- α-quartz SiO2(10-10) at 7.6 vicinal silanol groups/nm², etch step (*O)3Si(OH) + HF(g) + HF(g) → (*O)2SiF(OH) + *OH + HF(g) (HF breaking the Si-O back bond, with a second HF as the proton's relay), computational cell spanning 1.31 nm² in the surface plane: RPBE//r2SCAN+rVV10 (remark: r2SCAN+rVV10 missed its lab check on barriers; a better way to the gas may need less) effective activation energy E_a,eff (largest rise from any state to any subsequent state, desorption included) 2.81 eV
- baddeleyite-type HfO2, carbon at the oxygen position next to lanthanum at the hafnium position (CO–LaHf), charge +2, spin 1/2, on the O site with 3 Hf at a mean 2.08 Å, about C1 symmetry, nucleus: Hf with 7 O at 2.02 to 2.27 Å, 3.21 Å from the atom with the most spin: DD-PBE0 on HSE06 geometries (remark: the isotropic part lacks core polarization) ¹⁷⁷Hf Fermi contact hyperfine interaction 30.9 MHz, axial part (A∥ − A_iso)/2 of the ¹⁷⁷Hf hyperfine tensor 2.05 MHz
- monoclinic O2Zr, gallium at the zirconium position next to gallium at the zirconium position (GaZr–GaZr), charge -1, spin 1/2, about C1 symmetry, nucleus: Ga with 6 O at 1.93 to 2.07 Å, part of the defect, 1.98 Å from the atom with the most spin: DD-PBE0 on HSE06 geometries (remark: this charge is never the stable one; the isotropic part lacks core polarization) Fermi contact term for ⁶⁹Ga -71.1 MHz, anisotropic part (A∥ − a_iso)/2 of the ⁶⁹Ga hyperfine interaction -0.69 MHz
- reaction Ir(cod)(Cp)* → Ir(cod)* + (Cp)* on Ir(211), cod: 1,5-cyclooctadiene: harmonic transition-state theory on RPBE//rev-vdW-DF2 (remark: the path may rise further; only an estimate, as no saddle converged) log10(k_rev/s⁻¹) at 300 °C, per site at unit coverages -16.0, log10 of the reaction probability per incident gas molecule at 300 °C -6.0
- GaP, mercury at the gallium position (HgGa), charge 0, spin 1/2, about Cs symmetry, nucleus: Hg with 4 P at 2.47 to 2.54 Å, part of the defect, 2.54 Å from the atom with the most spin: DFT-HSE06 (remark: probably depends on the cell's size; sensitive to the k-mesh; the isotropic part lacks core polarization) ¹⁹⁹Hg hyperfine tensor eigenvalue of smallest absolute value -292 MHz, intermediate-magnitude principal value of the ¹⁹⁹Hg hyperfine tensor -483 MHz, largest principal ¹⁹⁹Hg hyperfine interaction constant by absolute value -496 MHz
- In2O3 in the amorphous phase, In atom (bonded to 5 O; 3.17 Å from the defect) at interstitial H (charge -1; as a hydroxyl; nearest metals In at 2.5 Å, In at 2.7 Å, In at 2.9 Å, In at 2.9 Å and In at 3.1 Å): DFT-r2SCAN (remark: such values missed their lab check, which had only other elements; a learned potential made the glass; the structure isn't a minimum in HSE06; it may ionize in a larger cell; metals trap two of the electrons, and in HSE06 such forms are almost never as stable as charge +1) ¹¹⁵In NQCC (C_Q) -102 MHz, asymmetry parameter η of the electric field gradient tensor 0.41
- 4H-CSi, fluorine at the carbon position next to antisite silicon on the carbon sublattice (FC–SiC), 4H polytype, charge 0, spin 1/2, on the quasi-cubic site of C and the quasi-cubic site of C, about C1 symmetry, nucleus: F with 1 Si at 1.62 Å, part of the defect, 2.19 Å from the atom with the most spin: r2SCAN on HSE06 geometries Voronoi spin population of the atom 0.061 electrons
- (CH3)2NNH2* dissociating to N(CH3)2* + NH2* on Mo(110) carrying 1.7 preadsorbed ethylbenzene per square nanometre, 1.75 nm² cell, PhEt: ethylbenzene: RPBE//rev-vdW-DF2 (remark: the search may have missed a lower arrangement of the layer; any barrier to entering the layer is left out) E_TS relative to the gas-phase reactant 0.60 eV
- amorphous In-Ga-O with In:Ga = 1:5, O atom (bonded to 1 In and 2 Ga at 1.83 to 2.18 Å) (the lower in coupling of 2 such), pristine, quenched model 6: HSE06 on r2SCAN geometries (remark: such values missed their lab check; a learned potential made the glass) ¹⁷O C_Q 5.37 MHz
- Al(CH3)2 on RuAl(100) with Al termination and an F precoverage of 13.0 per nm², 1.07 nm² of surface per periodic cell: rev-vdW-DF2 (remark: the surface itself rearranges) internal Al-C bond length of the adsorbate 1.94 Å, internal C-H bond length of the adsorbate 1.10 Å
- the aqueous cleavage of the Si-Ge bond of SiH2(GeH3)-GeH3 (a cluster model of SiGe) by HF, 1 further explicit water, etchant at 1 mol/L, associative path: ωB97M-V/SMD//B3LYP-D4 (remark: this method missed its lab check; a structure keeps a stray imaginary mode) ΔE_elec of the product complex vs. separated reactants -79.4 kJ/mol
- β-Si3N4(0001) with Cl and NH coverages of 6.0 and 6.0 nm⁻², etch step (*N)2(*NH)SiCl + HF(g) + NH3(g) → (*N)2SiClF + *NH2 + NH3(g) (HF breaking the Si-N back bond (to *NH), with NH3 as the proton's relay), computational cell spanning 1.50 nm² in the surface plane: r2SCAN+rVV10 (remark: not checked against measurements) combined adsorption energy E_ads of both molecules in the pre-reaction complex (negative if favourable) -1.05 eV